First-principles data

- indium(III) arsenide [No. 216], under [110] uniaxial tensile stress: HSE06 on r²SCAN geometries (remark: on a coarse k-mesh that may miss the band edges) band gap at the r2SCAN maximum stress 0.11 eV
- a 4-layer stack of BN in Ab Ca Ab Bc stacking, sites lettered from the bottom, anions in capitals: HSE06 on r²SCAN+rVV10 geometries (remark: not checked against measurements) mean on-site electrostatic potential of layer 2 with respect to that of layer 1 (layers labeled from the bottom) -87.0 mV, mean on-site electrostatic potential of layer 3 with respect to that of layer 2 (layers labeled from the bottom) 113.3 mV, mean on-site electrostatic potential of layer 4 with respect to that of layer 3 (layers labeled from the bottom) 91.1 mV
- amorphous In-Ga-Zn oxide (In:Ga:Zn = 5:1:6), O atom (neighbours Zn at 1.93 Å (which has 4 O), Zn at 1.94 Å (5 O), Zn at 1.94 Å (4 O), Zn at 2.10 Å (5 O)), defect-free, quenched sample 1: LAK ΔSCF on r²SCAN geometries (remark: not checked against measurements; a learned potential made the glass) O 1s BE shift vs. mean O BE of the defect-free film -0.05 eV
- SiCl$_{3}$I/NiSi(111) with mixed Ni/Si termination: RPBE//rev-vdW-DF2 (remark: the same calculation in rev-vdW-DF2 missed its lab check) ΔE$_{ads}$ (negative for stable adsorption) 0.23 eV, E$_{f}$ (vs. HCl(g), SiH$_{4}$(g), HI(g), H$_{2}$(g)) -2.39 eV
- C11b molybdenum disilicide, In dopant on a Mo site (In$_\text{Mo}$): PBEsol (remark: not checked against measurements) hydrostatic strain-induced shift in formation energy at ΔV/V = -1.5% 226 meV, hydrostatic strain-induced shift in formation energy at ΔV/V = +1.5% -227 meV, ΔE$_{f}$ at -2% biaxial strain in the (001) plane 571 meV, ΔE$_{f}$ at +2% biaxial strain in the (001) plane -683 meV, ΔE$_{f}$ at -1% strain under uniaxial stress along [100] 105 meV, ΔE$_{f}$ at +1% strain under uniaxial stress along [100] -125 meV
- gaseous Rh(PF3)2, name: bis(trifluorophosphine)rhodium: binary-encounter-Bethe (BEB) theory on Hartree-Fock orbitals with an ωB97M-V threshold (remark: not checked against measurements; its ionization threshold is unsure; Hartree-Fock's electronic state may differ from DFT's) total electron-impact ionization cross section at 70 eV 14.6 Å², total electron-impact ionization cross section at 100 eV 15.3 Å², total electron-impact ionization cross section at 200 eV 13.8 Å², total electron-impact ionization cross section at 500 eV 8.94 Å², total electron-impact ionization cross section at 1000 eV 5.66 Å²
- Al(C$_{2}$H$_{5}$)$_{2}$Cl* → Al(C$_{2}$H$_{5}$)$_{2}$* + Cl* on Al/Ir-terminated IrAl(110): rev-vdW-DF2 d$_{TS}$(Al-Cl), breaking bond 2.76 Å, ν‡ (magnitude of the imaginary frequency, fixed slab) 76 cm⁻¹, q$_{ads}$(TS), net Bader charge 0.35 e, zero-point energy contribution to the forward activation barrier -0.02 eV
- freestanding Hf$_{0.5}$Zr$_{0.5}$O$_{2}$ membrane with (101) faces and 3 cation layers, derived from the tetragonal P42/nmc polymorph, Miller indices referred to a 3.6 × 3.6 × 5.2 Å cell, alternating Hf and Zr planes, 4 H$_{2}$O adsorbed per 45 Å² cell on each surface: r²SCAN+rVV10 (remark: not checked against measurements; it may have no barrier to the lower form; only metastable) energy above the monoclinic bulk (space group P21/c), with H$_{2}$O referenced to the free molecule at 0 K -46.4 meV per cation, excess energy over the most stable geometry identified for the same slab 5 meV per cation
- isolated system of one neutral beryllium atom and one neutral calcium atom, most stable electronic state found within the spin-unrestricted approach: scalar-relativistic PBE0 (remark: unlike r2SCAN's) number of unpaired electrons (n$_{α}$ − n$_{β}$) at r = 0.125 Å 2, number of unpaired electrons (n$_{α}$ − n$_{β}$) at r = 0.4 Å 2, number of unpaired electrons (n$_{α}$ − n$_{β}$) at r = 2.6 Å 0.00
- the product complex of the gas-phase ligand exchange GaF3 + AlH(CH3)2 → GaHF2 + Al(CH3)2F, singlet: PBE0-D3(BJ)//ωB97X-D3(BJ) (remark: not checked against measurements) enthalpy relative to the separated reactants at 298 K -314.0 kJ mol⁻¹
- the gas-phase dissociation AsMe⁻ → As⁻ + CH3: ωB97M-V//ωB97X-D3(BJ) (remark: not checked against measurements) energy change on dissociation at 0 K 2.33 eV
- amorphous SiOCN with 11% H (modelled as Si40O40N18C10H14), reaction Si-C + H2O → Si-OH + H-C of one molecule with one Si-C bond, at the bond with the lowest transition state found: r²SCAN+rVV10 (remark: barely checked against measurements; the glass is a bond-switching model; probably about 0.2 eV too low, to judge by coupled cluster on molecules) E$_{TS}$ − E(lowest state of the molecule beside the bond) 1.07 eV
- In-doped wurtzite GaN with In on 16.7% of cation sites, (0001) film, ε$_{xx}$ = ε$_{yy}$ = -1%, single SQS cell (Ga$_{40}$In$_{8}$N$_{48}$), single ferroelectric domain: r²SCAN+rVV10 (remark: not checked against measurements) elastic stiffness C$_{11}$ 347 GPa, elastic stiffness C$_{12}$ 147 GPa, elastic stiffness C$_{13}$ 105 GPa, elastic stiffness C$_{33}$ 383 GPa, elastic stiffness C$_{44}$ 84 GPa
- 4H-silicon carbide, Cl dopant on a C site (Cl$_\text{C}$), 4H polytype, charge +2, spin 1/2, on the hexagonal site of C, about Cs symmetry, nucleus: Si with 4 C at 1.89 to 1.91 Å and 1 Si at 2.63 Å, 2.63 Å from the atom with the most spin: HSE06 (remark: rough, as it's sensitive to the k-mesh; the isotropic part lacks core polarization) ²⁹Si A-tensor principal component of least magnitude -0.22 MHz, intermediate-magnitude principal value of the ²⁹Si hyperfine tensor -0.25 MHz, largest-magnitude principal value of the ²⁹Si hyperfine tensor -3.98 MHz
- BHBr$_{2}$ adsorbate on Mo(110): rev-vdW-DF2 (remark: this method missed its lab check; some starts fell apart, so it may be short-lived) ΔE$_{ads}$ (negative for stable adsorption) -2.78 eV, formation energy E$_{f}$ with respect to gaseous HBr, BH$_{3}$ and H$_{2}$ -4.34 eV
- Si–O scission in SiO$_{2}$ by NH$_{2}$OH(aq) (attacking atom: O, cluster model: Si(OH)$_{2}$F-OSiH$_{3}$), associative pathway, 3 additional explicit waters, etchant concentration 1 mol/L: PBE0-D3(BJ)/SMD//B3LYP-D4 (remark: this method missed its lab check; the change with temperature is unreliable) decadic logarithm of the Eyring–Polanyi rate per bond in s⁻¹ at 80 °C with etchant at 1 mol dm⁻³ -0.6
- Ti2Sn3 [Cmce], r2SCAN structure, axes a < c < b: PBEsol + Boltzmann transport with a constant mean free path (remark: not checked against measurements) three-axis-averaged transverse orbital Δρ/ρ(0) at Bℓ = 100 T nm (ℓ the mean free path) 3.5 %, three-axis-averaged transverse orbital Δρ/ρ(0) at Bℓ = 1000 T nm (ℓ the mean free path) 86 %, longitudinal orbital magnetoresistance Δρ/ρ at Bℓ = 100 T nm, averaged over three axes 2.0 %, longitudinal orbital magnetoresistance Δρ/ρ at Bℓ = 1000 T nm, averaged over three axes 34 %
- low-density non-crystalline InGaZnO$_{4}$ (mass density 5.53 g/cm³), In atom (with a share of the trapped electrons; neighbours O at 2.19, 2.20 and 2.22 Å; nearest metal In at 2.98 Å; 2.71 Å from the defect) at interstitial H (charge -1; as a hydroxyl; nearest metals Zn at 2.5 Å, Ga at 2.6 Å, In at 2.7 Å, Zn at 2.8 Å and Ga at 3.0 Å): r2SCAN (remark: a learned potential made the glass; the structure isn't a minimum in HSE06; metals trap two of the electrons, and in HSE06 such forms are almost never as stable as charge +1; includes a lasting rearrangement of the glass) defect-induced increase in the s-electron population of the atom's sphere 0.21
- O$_{2}$/RhAl(110) with mixed Al/Rh termination: r²SCAN+rVV10//rev-vdW-DF2 (remark: the same calculation in rev-vdW-DF2 missed its lab check; some starts fell apart, so it may be short-lived) ΔE$_{ads}$ (negative for stable adsorption) -1.34 eV, formation energy w.r.t. H$_{2}$O(g) + H$_{2}$(g) 3.62 eV
- bare TiN(100) slab, full inhibitor layer of trichloro(propyl)silane (bound by Si(nPr)Cl3 → SiC3H7Cl2* + Cl*), 1.78 nm² supercell, coverage of 1.7 molecules/nm²: RPBE//r²SCAN+rVV10 (remark: r2SCAN+rVV10 missed its lab check on layers' densities and losses; its electronic state is in doubt) mean energy of reaction per molecule -0.35 eV, adsorption reaction energy of the weakest-bound molecule in the layer (negative = exothermic) 0.07 eV
- an isolated pair of neutral Ti and Lu atoms, lowest electronic state found, head-on collision, by centre-of-mass energy: scalar-relativistic LDA (remark: not checked against measurements) closest-approach distance at 1000 eV 0.610 Å, closest-approach distance at 3000 eV 0.4382 Å
- Co [Fm-3m], free-standing 0.49 nm thick (110) film, 4 atomic layers, 300 K, current along [001]: PBEsol (remark: not checked against measurements) G$_{ball}$/W 8.55 G₀/nm, ballistic conductance normalised to cross-sectional area 1.35 ×10¹⁵ S/m², area-normalized ballistic conductance relative to bulk 0.776, electrical conductivity normalized to the bulk value for the same constant relaxation time 0.825, majority-spin ballistic conductance fraction G$_{maj}$/(G$_{maj}$ + G$_{min}$) 38 %
- gas-phase dissociation Si(vinyl)Cl⁺ → Si(vinyl)⁺ + Cl: ωB97M-V//ωB97X-D3(BJ) (remark: not checked against measurements) energy change on dissociation at 0 K 2.64 eV
- loss of one Cl atom from adsorbed SiCl$_{4}$ to the surface, forming SiCl$_{3}$* and Cl*, on Si-terminated NiSi$_{2}$(111): r²SCAN+rVV10//rev-vdW-DF2 (remark: the same calculation in rev-vdW-DF2 missed its lab check) reaction barrier measured from the adsorbed reactant 0.79 eV, energy of the activated complex relative to the reactant in the gas phase 0.37 eV
- Gd-doped wurtzite AlN with Gd on 16.7% of cation sites, (0001)-oriented film at -2% biaxial strain, single Al$_{40}$Gd$_{8}$N$_{48}$ special quasirandom structure: r²SCAN+rVV10 average Born effective charge of Al perpendicular to the c axis 2.58 e, mean Z*$_{33}$ of Al (3 ∥ c) 2.70 e, average Born effective charge of Gd perpendicular to the c axis 3.26 e, mean Z*$_{33}$ of Gd (3 ∥ c) 3.39 e, average Born effective charge of N perpendicular to the c axis -2.70 e, mean Z*$_{33}$ of N (3 ∥ c) -2.81 e
- a-Al$_{2}$O$_{3}$ (7.2 OH/nm²), C atom (bonded to 3 H and C; C-C 1.49 Å) of intact adsorbed acetone, coverage = 0.90/nm2: r²SCAN+rVV10 (remark: one small patch, and a learned potential made the glass; the surface is metastable, as it has a lower form) carbon–hydrogen bond length 1.09 Å, z coordinate relative to the highest non-hydrogen atom of the slab without adsorbate 2.2 Å
- gas-phase reaction MoO2Br2 + Si(OH)2(OSiH3)2 → MoO2(OSi(OH)(OSiH3)2)Br + HBr, second reactant: a molecular model of a geminal silanol; surface modeled: silica: transition-state theory with Eckart tunneling on ωB97M-V//ωB97X-D3(BJ) (remark: not checked against measurements; another of the model's groups binds in the highest saddle, which may lie too low) log10(k$_{∞}$/cm³ molecule⁻¹ s⁻¹) at 100 °C -21.9, log10(k$_{∞}$/cm³ molecule⁻¹ s⁻¹) at 200 °C -20.9, log10(k$_{∞}$/cm³ molecule⁻¹ s⁻¹) at 300 °C -20.2, log10(k$_{∞}$/cm³ molecule⁻¹ s⁻¹) at 400 °C -19.7
- cobalt disilicide [No. 225], interstitial Mo diffusion: r2SCAN Bader atomic charge of molybdenum in the transition-state configuration 0.08 e, magnetic moment of Mo at the transition state 0.0 μB, defect relaxation volume in the saddle-point configuration 14.9 Å^3, shortest Mo-Si interatomic distance at the saddle point 2.34 Å, shortest Mo-Co interatomic distance at the saddle point 2.82 Å
- a-SiO$_{2}$ (4.1 OH/nm²), reaction O-H* + Hf(NMe2)4 → O-Hf(NMe2)3* + HNMe2 (Hf(NMe2)4 = tetrakis(dimethylamido)hafnium) at a full inhibitor layer of pivalic acid (bound by tBuCOOH + OH* → C5H9O2* + H2O; 2.8 per nm²), less one molecule per cell,, 1.45 nm² supercell, gas pressure 10 Pa: transition-state theory on rev-vdW-DF2//r²SCAN+rVV10 (remark: not checked against measurements; from a constrained structure, not a true saddle; one patch of a glass that a learned potential made; the slab has a lower form; the true top may be higher; with estimated vibrations) lg(r$_{net}$ / s⁻¹) per site, competing pathways excluded, T = 150 °C -1.9, lg(r$_{net}$ / s⁻¹) per site, competing pathways excluded, T = 250 °C -2.5, lg(r$_{net}$ / s⁻¹) per site, competing pathways excluded, T = 350 °C -3.0
- isolated system of one neutral helium atom and one neutral ruthenium atom, in the lowest electronic state located: scalar-relativistic r²SCAN energy gap between the two lowest electronic configurations found at 0.9 Å 0.15 eV, energy gap between the two lowest electronic configurations found at 1 Å 0.22 eV, energy gap between the two lowest electronic configurations found at 1.1 Å 0.28 eV, energy gap between the two lowest electronic configurations found at 1.2 Å 0.31 eV, energy gap between the two lowest electronic configurations found at 1.3 Å 0.33 eV, energy gap between the two lowest electronic configurations found at 1.4 Å 0.33 eV
- 8-formula-unit anatase TiO$_{2}$ cell containing 2 substitutional La_Ti and 2 interstitial Li_i, lowest-energy configuration in the search, zero-stress geometry, symmetry P$\bar{1}$, a ≤ b along the parent anatase axes: PBEsol (remark: the same calculation in r2SCAN+rVV10 missed its lab check; the anatase cell is partly reconstructed) frequency of the soft mode polarized along a 105 cm⁻¹, ω$_{soft}$ (E ∥ b) 171 cm⁻¹, soft-mode frequency ω$_{s}$ in the c direction 139 cm⁻¹, relative contribution of the soft mode to the lattice dielectric constant along a 0.11, ratio of the soft-mode dielectric strength to the ionic permittivity along b 0.23, fractional soft-mode contribution to ε$_{ion}$ along c 0.13
- Mo(CO)₄(PF₃)⁻ + CO⁺ ion-pair channel of gas-phase Mo(CO)₅(PF₃) under electron impact: PBE0-D3(BJ)//ωB97X-D3(BJ) (remark: not checked against measurements) thermodynamic energy threshold E$_{thr}$ at 0 K 13.60 eV